the reaction C2H5* → CH3CH* + H* on Al-terminated RuAl(100) by harmonic transition-state theory on r2SCAN+rVV10//rev-vdW-DF2 (remark: the same calculation in rev-vdW-DF2 missed its lab check on barriers) => log10 of the forward rate constant in s⁻¹ at 200 °C -6.2, log10 of the forward rate constant in s⁻¹ at 300 °C -2.9, log10 of the forward rate constant in s⁻¹ at 400 °C -0.5, log10 of the reverse rate coefficient in s⁻¹ per surface site at 300 °C, for unit coverages of the reacting species 6.1
the reaction Ir(EtCp)* → Ir(cyclo[C(CHCH3)CHCHCHCH])* + H* on Al/Ir-terminated IrAl(110) by harmonic transition-state theory on rev-vdW-DF2 (remark: this method missed its lab check on barriers) => log10 of the forward rate constant in s⁻¹ at 200 °C 7.7, log10 of the forward rate constant in s⁻¹ at 300 °C 8.5, log10 of the forward rate constant in s⁻¹ at 400 °C 9.1, log10 of the reverse rate coefficient in s⁻¹ per surface site at 300 °C, for unit coverages of the reacting species 7.4
SiH2OCH(CH2N(CH3)2)(CH3)_ad → SiHOCH(CH2N(CH3)2)(CH3)_ad + H_ad on NiSi2(111) (Si termination) by harmonic transition-state theory on rev-vdW-DF2 (remark: this method missed its lab check on barriers) => log10 of the forward rate constant in s⁻¹ at 200 °C 3.5, log10 of the forward rate constant in s⁻¹ at 300 °C 5.2, log10 of the forward rate constant in s⁻¹ at 400 °C 6.4, log10 of the reverse rate coefficient in s⁻¹ per surface site at 300 °C, for unit coverages of the reacting species 7.6
CH3C(CH2)OH(ads) → CH3C(CH)OH(ads) + H(ads) on the Ru(10-11) surface by harmonic transition-state theory on r2SCAN+rVV10//rev-vdW-DF2 (remark: the same calculation in rev-vdW-DF2 missed its lab check on barriers) => log10 of the forward rate constant in s⁻¹ at 200 °C 10.5, log10 of the forward rate constant in s⁻¹ at 300 °C 11.0, log10 of the forward rate constant in s⁻¹ at 400 °C 11.3, log10 of the reverse rate coefficient in s⁻¹ per surface site at 300 °C, for unit coverages of the reacting species 5.1, log₁₀ of the surface reaction probability per collision from the gas phase at 300 °C 0.0
dissociation of adsorbed Mo(NH3)F into adsorbed Mo(NH2)F and H on Mo/N-terminated β-Mo2N(001) by harmonic transition-state theory on optB88-vdW//rev-vdW-DF2 (remark: the same calculation in rev-vdW-DF2 missed its lab check on barriers) => log10 of the forward rate constant in s⁻¹ at 200 °C 7.2, log10 of the forward rate constant in s⁻¹ at 300 °C 7.9, log10 of the forward rate constant in s⁻¹ at 400 °C 8.5, log10 of the reverse rate coefficient in s⁻¹ per surface site at 300 °C, for unit coverages of the reacting species -2.2
surface reaction Rh(C2H5)F_ads → RhF_ads + C2H5_ads at the Al/Rh-terminated (110) surface of RhAl by harmonic transition-state theory on RPBE//rev-vdW-DF2 (remark: further bonds break past the saddle) => log10 of the forward rate constant in s⁻¹ at 200 °C 3.6, log10 of the forward rate constant in s⁻¹ at 300 °C 5.2, log10 of the forward rate constant in s⁻¹ at 400 °C 6.4, log10 of the reverse rate coefficient in s⁻¹ per surface site at 300 °C, for unit coverages of the reacting species 9.8
Cl atom transfer from adsorbed AlClF to the Al-terminated Al3Ti(110) surface, leaving AlF* by harmonic transition-state theory on optB88-vdW//rev-vdW-DF2 (remark: the same calculation in rev-vdW-DF2 missed its lab check on barriers) => log10 of the forward rate constant in s⁻¹ at 200 °C 8.0, log10 of the forward rate constant in s⁻¹ at 300 °C 8.9, log10 of the forward rate constant in s⁻¹ at 400 °C 9.5, log10 of the reverse rate coefficient in s⁻¹ per surface site at 300 °C, for unit coverages of the reacting species 12.3
the reaction IrF6* → IrF5* + F* on Ir(111) precovered with 5.8 NH per nm², 1.03 nm² cell by harmonic transition-state theory on r2SCAN+rVV10//rev-vdW-DF2 (remark: the same calculation in rev-vdW-DF2 missed its lab check on clean surfaces' barriers; the layer rearranges into a higher form than its reference, and a lower one may exist; may be too fast, as any rise to the separated fragments isn't counted) => log10 of the forward rate constant in s⁻¹ at 200 °C 6.8, log10 of the forward rate constant in s⁻¹ at 300 °C 7.8, log10 of the forward rate constant in s⁻¹ at 400 °C 8.5, log10 of the reactive sticking probability at 300 °C, assuming no blocking by the layer 0.0
step Ti(CH3)2Cl2* + H* → Ti(CH3)Cl2* + CH4* on the Al-terminated γ-TiAl(110) surface by harmonic transition-state theory on RPBE//rev-vdW-DF2 => log10 of the forward rate constant in site⁻¹ s⁻¹ at 200 °C and unit coverages -2.1, log10 of the forward rate constant in site⁻¹ s⁻¹ at 300 °C and unit coverages 0.6, log10 of the forward rate constant in site⁻¹ s⁻¹ at 400 °C and unit coverages 2.5
the reaction CH3NH2* → CH3* + NH2* on Ni/Si-terminated NiSi(111) by harmonic transition-state theory on optB88-vdW//rev-vdW-DF2 (remark: the same calculation in rev-vdW-DF2 missed its lab check on barriers) => log10 of the forward rate constant in s⁻¹ at 200 °C -1.0, log10 of the forward rate constant in s⁻¹ at 300 °C 1.9, log10 of the forward rate constant in s⁻¹ at 400 °C 3.9, log10 of the reverse rate coefficient in s⁻¹ per surface site at 300 °C, for unit coverages of the reacting species -10.6, log₁₀ of the surface reaction probability per collision from the gas phase at 300 °C -2.9
the reaction CH3NH2* → CH3* + NH2* on Co/Si-terminated CoSi(100) by harmonic transition-state theory on RPBE//rev-vdW-DF2 (remark: only an estimate, as no saddle converged) => log10 of the forward rate constant in s⁻¹ at 200 °C -6.2, log10 of the forward rate constant in s⁻¹ at 300 °C -2.9, log10 of the forward rate constant in s⁻¹ at 400 °C -0.6, log10 of the reverse rate coefficient in s⁻¹ per surface site at 300 °C, for unit coverages of the reacting species -5.8, log₁₀ of the surface reaction probability per collision from the gas phase at 300 °C -13.3
the reaction CO* → C* + O* on Rh(111) precovered with 4.0 C per nm², 1.01 nm² cell by harmonic transition-state theory on rev-vdW-DF2 (remark: this method missed its lab check on clean surfaces' barriers; the layer rearranges into a higher form than its reference, and a lower one may exist) => log10 of the forward rate constant in s⁻¹ at 200 °C -22.6, log10 of the forward rate constant in s⁻¹ at 300 °C -16.6, log10 of the forward rate constant in s⁻¹ at 400 °C -12.3, log10 of the reverse rate coefficient in s⁻¹ per surface site at 300 °C, for unit coverages of the reacting species -0.9, log10 of the reactive sticking probability at 300 °C, assuming no blocking by the layer -16.5